Compound	Space group	System	Functional	Vibrational energy ħω of C in the fixed host (lowest of three modes) [meV]	Vibrational energy ħω of C in the fixed host (middle of three modes) [meV]	Vibrational energy ħω of C in the fixed host (highest of three modes) [meV]
Ru2Al3	I4/mmm	C trapped at a vacancy of Al, the lowest of the inequivalent Al sites, C next to 4 Ru and 1 Al	r2SCAN meta-GGA	64	67	67